DFT results

r²SCANh gives monoclinic nickel(II) metavanadate (P21/c, No. 14) a net magnetic moment of 0.00 μB per atom.